Computed values

r2SCAN+D3(BJ)+SOC gives a neutral Ag-on-Pt antisite in LaPt2Ag3 (space group P6/mmm) (36-atom cell, from the pure elements) (remark: doubtful: it includes the strain energy of another functional's geometry) an E_f of 0.5 eV.
r2SCAN+D3(BJ) gives a sheet of In2SeS (space group Imm2) (1 layer) a ΔE_f of -0.7 eV/atom.
HSE06 gives Pd₃In (space group Pmmn) a calculated E_gap of 0.0 eV.
PBEsol gives BaPd₂InAl (space group P4/nmm) (remark: without LO-TO splitting) a highest Γ-point phonon frequency of 269 cm⁻¹.